Computed values

optB88-vdW//r2SCAN+rVV10 run on pristine Ru(0001), 2,2,6,6-tetramethyl-3,5-heptanedione (enol) adsorbed, surface cell area 1.57 nm² (remark: not checked against measurements) finished: adsorption energy for molecular (undissociated) adsorption, negative if favorable = -1.85 eV
optB88-vdW//r2SCAN+rVV10 run on amorphous SiO2 with 4.1 OH per 100 Å² of surface, bis(ethylbenzene)molybdenum adsorbed on a full inhibitor layer of (dimethylamino)trimethylsilane (bound by SiMe3(NMe2) + H* → SiC3H9* + C2H7N; 2.8 per nm²), less one molecule per cell,, surface cell area 1.45 nm² (remark: not checked against measurements; one patch of a glass that a learned potential made; the slab has a lower form) finished: adsorption energy for molecular (undissociated) adsorption, negative if favorable = -1.17 eV
ωB97M-V//r2SCAN+rVV10 run on amorphous HfO2 with 6.7 OH per 100 Å² of surface, B2H6 adsorbed, surface cell area 1.19 nm² (remark: not checked against measurements; one patch of a glass that a learned potential made) finished: adsorption energy for molecular (undissociated) adsorption, negative if favorable = -0.63 eV
ωB97M-V//r2SCAN+rVV10 run on a-Si3N4 surface bearing 4.3 NH2 groups and 4.3 NH groups per nm², bis(tert-butylimido)bis(dimethylamido)molybdenum adsorbed on a full inhibitor layer of acetylacetone (enol) (bound by Hacac + NH2* → C5H7O2* + NH3; 3.4 per nm²), surface cell area 1.16 nm² (remark: not checked against measurements; crowded by its periodic images; one patch of a glass that a learned potential made; the slab has a lower form) finished: adsorption energy for molecular (undissociated) adsorption, negative if favorable = -0.98 eV
optB88-vdW//r2SCAN+rVV10 run on pristine Cu(111), trimethylaluminium adsorbed, surface cell area 0.88 nm² (remark: not checked against measurements) finished: adsorption energy for molecular (undissociated) adsorption, negative if favorable = -0.77 eV
rev-vdW-DF2//r2SCAN+rVV10 run on pristine (100) surface of TiN, bis(cyclopentadienyl)ruthenium adsorbed on a full inhibitor layer of aniline (bound by aniline → C6H6N* + ½ H2; 4.5 per nm²), less one molecule per cell,, surface cell area 1.78 nm² (remark: not checked against measurements) finished: adsorption energy for molecular (undissociated) adsorption, negative if favorable = -1.14 eV
r2SCAN+rVV10 run on pristine Mo(110), (diisopropylamino)silane adsorbed on a full inhibitor layer of aniline (bound by aniline → C6H6N* + ½ H2; 2.6 per nm²), surface cell area 1.54 nm² (remark: not checked against measurements) finished: adsorption energy for molecular (undissociated) adsorption, negative if favorable = -0.60 eV
rev-vdW-DF2//r2SCAN+rVV10 run on amorphous Al2O3 with 7.2 OH per 100 Å² of surface, bis(ethylcyclopentadienyl)ruthenium adsorbed on a full inhibitor layer of ethanol (bound by EtOH + OH* → C2H5O* + H2O; 5.4 per nm²), surface cell area 1.11 nm² (remark: not checked against measurements; one patch of a glass that a learned potential made; the slab has a lower form) finished: adsorption energy for molecular (undissociated) adsorption, negative if favorable = -0.66 eV
optB88-vdW//r2SCAN+rVV10 run on pristine W(110), trichloro(cyclopentadienyl)hafnium adsorbed on a full inhibitor layer of bis(dimethylamino)dimethylsilane (bound by SiMe2(NMe2)2 → SiC4H12N* + C2H6N*; 1.3 per nm²), surface cell area 1.48 nm² (remark: not checked against measurements) finished: adsorption energy for molecular (undissociated) adsorption, negative if favorable = -0.67 eV
optB88-vdW//r2SCAN+rVV10 run on Cu2O(100) with bridging OH at an areal density of 5.6/nm², standing in for copper's native oxide, dichlorobis(cyclopentadienyl)hafnium adsorbed, surface cell area 1.43 nm² (remark: not checked against measurements) finished: adsorption energy for molecular (undissociated) adsorption, negative if favorable = -1.19 eV